DFT results

Crystal & Space group & System & Theory & Remark & Result \\
\hline
amorphous In-Ga oxide (In:Ga = 1:2) & - & O atom (bonded to 3 In; to 2 In and 1 Ga without the defect; 1.81 Å from the defect) at an O vacancy (charge +2; the missing O was bonded to 4 In; nearest metals In at 2.0 Å, In at 2.2 Å, In at 2.5 Å, Ga at 3.2 Å and In at 3.5 Å) & HSE06 on r2SCAN geometries & such values missed their lab check; a learned potential made the glass; includes a lasting rearrangement of the glass & ¹⁷O QCC (C_Q) 3.32 MHz \\
gas-phase dissociative ionization e⁻ + GeMe2 → GeMe⁺ + CH3 + 2 e⁻ & - & - & PBE0-D3(BJ)//ωB97X-D3(BJ) & not checked against measurements; a structure keeps a stray imaginary mode & 0 K thermochemical threshold energy 9.68 eV \\
Si3N4 & - & recoiling Si atom, β-Si3N4 structure, bonded to 4 N, 182-atom cell at 0 K, kicked about 3° off the line of one of its bonds, towards that neighbour, 3° from pointing at a bonded neighbour, 90° from the c axis, on a line that passes 0.1 Å from the N atom 1.7 Å ahead & r2SCAN molecular dynamics & - & maximum PKA displacement at a recoil energy of 11.9 eV 0.64 Å; maximum PKA displacement at a recoil energy of 14.3 eV 0.69 Å; maximum PKA displacement at a recoil energy of 17.2 eV 0.75 Å; maximum PKA displacement at a recoil energy of 20.6 eV 1.31 Å; maximum PKA displacement at a recoil energy of 22.6 eV 1.33 Å; maximum PKA displacement at a recoil energy of 24.8 eV 1.33 Å \\
the aqueous cleavage of the Si-O bond of Si(OSiH3)F2-OSiH3 (a cluster model of SiO2) by water (helped by H2SO4) & - & 3 further explicit waters, etchant at 1 mol/L, its parts already together, associative path & ωB97M-V/SMD//B3LYP-D4 & this method missed its lab check; the change with temperature is unreliable & effective activation Gibbs energy at 80 °C (maximum rise above the lowest preceding minimum, reactants included) 70.5 kJ/mol; log10 of the Eyring rate constant per bond (s⁻¹) at 80 °C and 1 M preassociated etchant 2.4; effective activation Gibbs energy at 160 °C (maximum rise above the lowest preceding minimum, reactants included) 87.3 kJ/mol; log10 of the Eyring rate constant per bond (s⁻¹) at 160 °C and 1 M preassociated etchant 2.4 \\
dissociative electron capture by gaseous RhCl(CO)2 to form the RhCl(CO)⁻ anion and neutral CO & - & - & CCSD(T)//ωB97X-D3(BJ) & not checked against measurements & 0 K thermochemical threshold energy -0.99 eV \\
4H-SiC & P63mc & interstitial C next to interstitial H, 4H polytype, charge +1, on the C site with 4 Si at 1.88 to 1.90 Å, atom: C with 1 H at 1.09 Å, 1 C at 1.34 Å and 2 Si at 1.86 Å, part of the defect & PBEsol ΔSCF on r2SCAN geometries & such values missed their lab check; it made C-H's shift too negative & C 1s core-level shift with respect to the site-averaged pristine bulk value 1.18 eV \\
OH-terminated amorphous Al2O3 (7.2 OH nm⁻²) & - & reaction O-H* + Zr(NMe2)4 → O-Zr(NMe2)3* + HNMe2 (Zr(NMe2)4 = tetrakis(dimethylamido)zirconium), 1.11 nm² slab cell, gas phase at 10 Pa & transition-state theory on optB88-vdW//r2SCAN+rVV10 & r2SCAN+rVV10 missed its lab check on sticking probabilities; crowded by its periodic images; includes a surface proton's move; one patch of a glass that a learned potential made; the slab has a lower form & kB T² d ln k/dT for the reaction from the adsorbed state at 250 °C 0.12 eV; log k (base 10, k in s⁻¹) for the surface reaction from the adsorbed state at 250 °C 10.6 \\
amorphous InGaZnO4 of low density (5.53 g/cm³) & - & O atom (neighbours Ga at 1.90 Å (which has 4 O), Zn at 1.95 Å (5 O), In at 2.07 Å (4 O); 2.65 Å from the defect) at an O vacancy holding one H (charge +1; as H on metal; the missing O was bonded to 4 In; nearest metals In at 2.2 Å, In at 2.3 Å, In at 2.5 Å, In at 2.5 Å and Ga at 3.5 Å) & r2SCAN & not checked against measurements; a learned potential made the glass; without the cell's charged background, about 0.2 eV higher per unit of positive charge; with the core hole its sign may differ & initial-state O 1s core-level binding energy shift relative to the O average in the defect-free film 0.56 eV; defect-induced initial-state shift in the O 1s binding energy of the same atom 0.52 eV \\
the gas-phase dissociative electron attachment e⁻ + RhI(CO)2 → Rh(CO)2 + I⁻ & - & - & ωB97M-V//ωB97X-D3(BJ) & not checked against measurements & 0 K thermochemical threshold energy -0.39 eV \\
Al-doped tetragonal HfO2 (P42/nmc, 12.5% cation substitution, 3.12% of O sites vacant for charge compensation) with dopants sequentially filling adjacent cation planes perpendicular to the b axis of the polar phase & - & fully relaxed Hf28Al4O62 supercell & r2SCAN & the same calculation in r2SCAN+rVV10 missed its lab check; the tetragonal cell is distorted, and is tetragonal only on average & mean static dielectric constant at fixed strain 32.4; lowest principal static κ at fixed strain 23.4; intermediate principal value of the clamped static dielectric tensor 34.3; largest eigenvalue of the static dielectric tensor at fixed strain 39.5 \\
SiBr3Cl on Si-terminated TaSi2(10-12) & - & - & RPBE//rev-vdW-DF2 & the same calculation in rev-vdW-DF2 missed its lab check & adsorption energy E_ads (negative = bound) 0.27 eV; formation energy relative to HCl(g), SiH4(g), HBr(g) and H2(g) -2.39 eV \\
bare W(110) & - & reaction HfCp(NMe2)3 → C11H22HfN3* + H* (by C-H scission; HfCp(NMe2)3 = (cyclopentadienyl)tris(dimethylamido)hafnium) at a full inhibitor layer of 1,3-dimethylimidazol-2-ylidene (bound by IMe → C5H7N2* + ½ H2; 3.4 per nm²), 1.48 nm² cell & rev-vdW-DF2//r2SCAN+rVV10 & not checked against measurements; an unconfirmed saddle & ΔETS (vs. separated reactants) 1.29 eV; activation barrier from the adsorbed state 2.00 eV; inhibitor-induced shift in transition-state energy (inhibited minus uninhibited surface, each at its best site) 3.96 eV \\
LuNi4B & P6/mmm & (10-10) top surface, current along [-12-10], single crystal with fully diffuse surfaces & r2SCAN + a Boltzmann size-effect model & not checked against measurements; its bulk resistivity comes from a calculation that missed its lab check & resistivity of a 5 nm wide square wire at 295 K 61.0 micro-ohm cm; resistivity of a 10 nm wide square wire at 295 K 44.1 micro-ohm cm; resistivity of a 20 nm wide square wire at 295 K 35.2 micro-ohm cm \\
gas-phase negative ion formation via e⁻ + RuOCl → RuCl⁻ + O & - & - & PBE0-D3(BJ)//ωB97X-D3(BJ) & not checked against measurements; a ground state's spin is unsure & 0 K thermochemical threshold energy 3.26 eV \\
Si0.5Ge0.5(100)-(2×1), with one Cl on each dimer atom & - & etch step (*Ge)(*Si)SiCl2 → the surface without it + SiCl2(g) (SiCl2 leaving; once the site has reacted with 1 HCl), surface unit cell of 1.22 nm² & transition-state theory on HSE06-D3(BJ)//r2SCAN+rVV10 & r2SCAN+rVV10 missed its lab check on barriers; a lower path may exist; includes the strain of a crowded layer; one random arrangement of the alloy; the products lie above the transition state; the saddle may be that of another motion & log10(k [s⁻¹]) of the activated step at 25 °C -24.5; log10(k [s⁻¹]) of the activated step at 250 °C -8.1; log10(k [s⁻¹]) of the activated step at 600 °C 0.7 \\
β-gallium oxide & C2/m & Cu-on-Ga substitution, Ga site in a shell of 6 O, mean radius 2.00 Å, charge states 0 and -1 with net moments of 2 μB and 1 μB respectively & DD-r2SCAN & such values missed their lab check & 0 K emission peak width (FWHM) for capture of a CBM electron by the 0 charge state 0.59 eV \\
amorphous InGaO_x (In/Ga = 3/1) & - & H atom (of a hydroxyl; nearest O at 0.975 and 2.03 Å; its O has In at 2.22 Å (which has 6 O), In at 2.26 Å (6 O), In at 2.60 Å (7 O)) at interstitial H (charge +1; as a hydroxyl; nearest metals In at 2.6 Å, In at 2.7 Å, In at 2.8 Å, Ga at 2.9 Å and In at 3.5 Å) & HSE06 on r2SCAN geometries & such values missed their lab check, which had only other elements; a learned potential made the glass & ²H NMR quadrupolar coupling parameter C_Q 0.273 MHz; ηQ 0.02 \\
post-reactive complex in the gas-phase abstraction reaction of RuOF4 with SiCl3 to give RuOF3 and SiCl3F & - & in the doublet electronic state & ωB97X-D3(BJ) & - & Ru-F bond length (bond that breaks during the reaction) 2.33 Å; Mayer bond order (MBO) of the Ru–F bond cleaved during the reaction 0.15; Si-F bond distance (bond that forms during the reaction) 1.62 Å; Si–F Mayer BO (bond made in the reaction) 0.95 \\
polar orthorhombic hafnium oxide & Pca21 & Ti-on-Hf substitution, net spin moment: 1 μB for charge -1, 2 μB for charge -2 & HSE06 & such values missed their lab check & luminescence band width at 0 K for capture of a hole by the defect with charge -2 0.57 eV \\
pristine Ir(111) & - & Cr atom (in C4CrO4; bonded to 4 C, and to 3 Ir of the surface) of reacted Cr(CO)6 (split into C4CrO4 (on Ir) and 2 × CO (on Ir)), coverage = 0.98/nm2 & r2SCAN ΔSCF on r2SCAN+rVV10 geometries & not checked against measurements; other products may be lower; less sure for a transition metal in a compound & EB(Cr 2p3/2) + Φ(adsorbate-free surface) − EB(Cr 2p3/2 of Cr bonded to 6 C in gas-phase Cr(CO)6) -2.32 eV; Cr 2p3/2 BE shift due to initial-state effects, relative to Cr with bonds to 6 C in Cr(CO)6 vapor, with the adsorbate-free surface's WF added 0.41 eV; core-hole relaxation component of the chromium 2p3/2 binding energy shift relative to Cr bonded to 6 C in an isolated Cr(CO)6 molecule, vacuum-aligned by adding the work function of the adsorbate-free slab -2.73 eV \\
Ir_3 cluster on the clean AlN(10-10) surface & - & unreacted on the surface & r2SCAN+rVV10 & this method missed its lab check & energy of the heaped or upright form less the flat-lying form 1.13 eV \\
the reaction RhCp(CO)2* → RhCp(CO)* + CO* on Rh(211) & - & - & optB88-vdW//rev-vdW-DF2 & the same calculation in rev-vdW-DF2 missed its lab check; a bond is so stretched that an adsorbate may be little more than its pieces; a lower path, on which other bonds change too, may exist; the barrier may be far too high, as the path may not begin at the reactant's lowest pose; it probably has a faster way to split & transition-state energy relative to the adsorbed reactant 0.72 eV \\
bare Cu(111) surface versus the β-Si3N4(0001) surface with 6.0 OH per nm² and 6.0 NH per nm² & - & initial uptake of HfCl4 after the inhibitor 3-hexyne (100 Pa; a full layer wherever it stays), gas-phase precursor at a pressure of 10 Pa & transition-state theory on r2SCAN+rVV10 (no better than guessing on published processes) & this method missed its lab check on sticking probabilities; first steps on ideal surfaces, not a film's selectivity; the limits are for a further step that takes 1 s or no time; the slab has a lower form; this approach missed its lab check on selectivity; uptake on Cu(111) is rough; uptake on hydroxylated Si3N4 may be too low & lower bound of log10 of the Cu(111)-to-hydroxylated-Si3N4 uptake-rate ratio at 250 °C -10.5; lower bound of log10 of the Cu(111)-to-hydroxylated-Si3N4 uptake-rate ratio at 350 °C -5.1; upper limit of log10 of the uptake rate on Cu(111) over that on hydroxylated Si3N4 at 250 °C 6.4; upper limit of log10 of the uptake rate on Cu(111) over that on hydroxylated Si3N4 at 350 °C 5.9 \\
H at the coincidence interface of Al(111) with Al2-terminated α-Al2O3(0001) & - & one solute atom per 0.83 nm², with Al2O3 strained 2.8% and 2.8% to fit a 3:1 surface-cell match at 30° rotation & r2SCAN & not checked against measurements; an idealized interface, with no sites tried inside the Al2O3; the interface's composition is only metastable; the fracture surfaces are metastable; may not be fully relaxed; the host has moments that may be an artifact; the conductor would break within itself first & bulk-to-free-surface segregation energy of an interstitial solute in aluminum, onto the Al fracture surface (negative ⇒ segregation favoured) -0.57 eV \\